Computed values

crystal	space group	case	method	strain energy per atom [meV/atom]	average in-plane stress (tensile positive) [GPa]
ordered MgS0.25Se0.25Te0.5	#111	under biaxial strain of -0.5% in the (001) plane	MACE-MPA-0 (machine-learned potential)	0.216	-0.235
ordered W0.25Mo0.75S1.75Se0.25	#156	+2% biaxial (0001) strain at constant perpendicular cell length	r2SCAN+rVV10	12.81	5.359
Na3ClI2	P-3m1	+3% biaxial strain in the (0001) plane, other dimensions held	DFT (PBE)	5.308	1.073
rock-salt TiN	Fm-3m	+3% biaxial strain in the (110) plane	GFN1-xTB (tight binding)	20.56	10.81